Q: What does vdW-DF3-opt1 give for InN in F-43m (-3% biaxial strain in the (110) plane)?
A: The lowest optical phonon frequency at Γ (imaginary shown as negative) is 463.2 cm⁻¹.

Q: What does PET-OMat-S (machine-learned potential) give for Cu1 Ga1 Ti4 in I422?
A: The lowest optical phonon frequency at Γ (imaginary shown as negative) is 99.84 cm⁻¹.

Q: What does PET-OMAD-S (machine-learned potential) give for Pd1 Pt1 Sn4 in P4/mmm?
A: The lowest optical phonon frequency at Γ (imaginary shown as negative) is 66.98 cm⁻¹.

Task: estimate the r²SCAN+rVV10 result for Br2 Pb2 Te1 in R-3m (with the lattice vectors of Pb2SeBr2).
Answer: lowest optical phonon frequency at Γ (imaginary shown as negative) 45.83 cm⁻¹

Task: estimate the PET-OMAD-S (machine-learned potential) result for Ba1 Li2 P2 in I4/mmm.
Answer: lowest optical phonon frequency at Γ (imaginary shown as negative) 107.0 cm⁻¹

Task: estimate the r²SCAN+D3(BJ) result for Nb2 Se6 Sn1 in P-3m1.
Answer: lowest optical phonon frequency at Γ (imaginary shown as negative) 21.46 cm⁻¹

Q: What does PBEsol give for RbHgAlF6 in P312?
A: The lowest optical phonon frequency at Γ (imaginary shown as negative) is 45.98 cm⁻¹, the one-third of the trace of the high-frequency dielectric tensor is 2.163, the directionally averaged long-wavelength refractive index is 1.471 and the linear birefringence (e-ray index minus o-ray index) is -0.102.

Q: What does PET-MAD-S 1.6 (machine-learned potential) give for Al9 Mo2 Ru1 in P312?
A: The lowest optical phonon frequency at Γ (imaginary shown as negative) is 108.2 cm⁻¹.